{"compound": "hexagonal NaGeP", "space_group": "No. 186", "system": "(112̄0) slab, 5.4 Å thick", "method": "r2SCAN meta-GGA", "ionisation energy [eV]": 4.02}